Simulation summary

Q: What does r2SCAN give for the (112) face of Zr6MnRu3Al2O2 (Imm2)?
A: The surface energy is 2.02 J/m².

Q: What does r²SCAN+rVV10 give for the (101) face of LiSrCuGeSe4 (I-4)?
A: The surface energy is 0.60 J/m².

Task: estimate the r2SCAN result for the (21-30) face of MnFeAl (P6_3/mmc) (remark: perhaps lowered by a distortion).
Answer: surface energy 2.05 J/m²

Q: What does r²SCAN+rVV10 give for the (110) surface of MgAl2Se4 (Fd-3m) (remark: may be polar)?
A: The surface energy is 0.71 J/m².

Task: estimate the r2SCAN result for the (0001) face of Sc3MgH6 (R-3m).
Answer: surface energy 0.54 J/m²

Q: What does r2SCAN give for the (112) face of Mn4Rh2IrPt (I4/mmm)?
A: The surface energy is 2.34 J/m².

Q: What does r2SCAN give for the (111) face of V5Rh3 (P-4m2)?
A: The surface energy is 2.70 J/m².

Task: estimate the r²SCAN+rVV10 result for the (01-13) face of MgIBr (P3m1).
Answer: surface energy 0.20 J/m²

Q: What does r²SCAN+rVV10 give for the (100) face of PbCrO4 (I4_1/amd) (no spin)?
A: The surface energy is 0.32 J/m².

Q: What does r2SCAN give for the (110) face of GeSi2H (P-1)?
A: The surface energy is 0.82 J/m².

Task: estimate the r2SCAN result for the (011) face of Zr2(CN2)N2 (Immm).
Answer: surface energy 0.77 J/m²

Q: What does r2SCAN give for the (11-24) surface of SrAuP (P63/mmc)?
A: The surface energy is 0.74 J/m².